formula & symmetry & theory & ionization potential (IP) [eV] \\
\hline
ZnTiN2(010) surface & Cm & r2SCAN+rVV10 & 4.66 \\
Cs2HfO3(100) surface & Cmcm & r2SCAN+rVV10 & 3.66 \\